- O11 U2 Y4 (space group No. 5): r2SCAN+U electron density of states mass 11 m_e, effective density of conduction states at 300 K 8.7e+20 per cm³, distance to the next conduction band of its spin 0.06 eV, distance to the conduction bottom of the other spin 0.48 eV, hole mass 17 m_e, hole density of states mass 7.4 m_e
- Bi1 Se4 Tb1 Tl2 (space group No. 10): r2SCAN+rVV10 electron density of states mass 0.29 m_e, effective density of conduction states at 300 K 3.9e+18 per cm³, distance to the next conduction band 0.44 eV, hole mass 0.36 m_e, hole density of states mass 0.37 m_e, effective density of valence states at 300 K 5.6e+18 per cm³
- K6Br5F (space group C2/m): r2SCAN+rVV10 electron density of states mass 0.41 m_e, effective density of conduction states at 300 K 6.5e+18 per cm³, distance to the next conduction band 1.99 eV, hole mass 3.9 m_e, hole density of states mass 5.1 m_e, effective density of valence states at 300 K 2.9e+20 per cm³
- Cs2 F6 Tl2 Zn1 (space group No. 12): r2SCAN meta-GGA electron density of states mass 1.4 m_e, effective density of conduction states at 300 K 4.2e+19 per cm³, distance to the next conduction band 0.95 eV, hole mass 4.0 m_e, hole density of states mass 5.2 m_e, effective density of valence states at 300 K 3e+20 per cm³